Cmcm TaB(010) on F-43m AlP(110) | r²SCAN+rVV10 | closest atomic contact across the interface: 2.44 Å | interface dipole potential step ΔV: -0.787 eV
WSTe/PtSSe heterobilayer | r²SCAN+rVV10 | interface binding energy: 16.3 meV/Å² | van der Waals gap: 3.72 Å | potential step due to the interface dipole: -0.146 eV